Computed values

hydroxylated (101) face of α-cristobalite SiO<sub>2</sub> with 4.9 OH nm⁻² present as single silanols, band of the O-H stretch of OH bonded to Hf and Si (one mode per cell) at the reacting site after the step O-HfCl(OH)2* + H2O → O-Hf(OH)3* + HCl (earlier: HfCl4 binds at O-H and loses Cl as HCl, then H2O replaces the grafted group's Cl with OH, releasing HCl (twice)), 1.6 nm² cell by r²SCAN+rVV10 (remark: the product may have lower forms) => average interatomic distance in the bonds that stretch 0.969 angstrom, longitudinal interatomic force constant (Cartesian IFC) of the bond 46.2 eV/Å²
reconstructed m-HfO<sub>2</sub>(001) (initially bare) with 2.8 per nm² of O→2 Cl substitutions, recoil ejection of Hf from the surface, kick along the outward normal to the Hf atom, which has 4 Hf-O and 2 Hf-Cl bonds to the surface and lies 3.39 Å below the highest atom, 1.06 nm² cell at 0 K, one trajectory after a recoil of 15.22 eV, the departing fragment being the kicked atoms with any ligands that hung on them, less any that have broken away by r²SCAN molecular dynamics (remark: may be off, as the trajectory didn't conserve energy well) => perpendicular kinetic energy of the ejecting fragment, t = 192.31 fs 0.78 eV, perpendicular kinetic energy of the ejecting fragment, t = 291.3 fs 1.04 eV, perpendicular kinetic energy of the ejecting fragment, t = 354.3 fs 0.17 eV, perpendicular kinetic energy of the ejecting fragment, t = 405.3 fs 1.12 eV, perpendicular kinetic energy of the ejecting fragment, t = 483.82 fs 0.95 eV, perpendicular kinetic energy of the ejecting fragment, t = 549.82 fs 0.37 eV